Computed values

When Al$_{3}$Co in No. 221 is calculated with GGA-PBE, the enthalpy of formation is -0.2 eV atom⁻¹. Experimentally, Al3Co (phase not stated) has a formation enthalpy of -36.4 kcal/mol, or -0.395 eV/atom (298 K).

We ran PET-OMat-S (machine-learned potential) on Cd2Zn8TeS5Se4 in Pm and found that its enthalpy of formation is -0.7 eV atom⁻¹.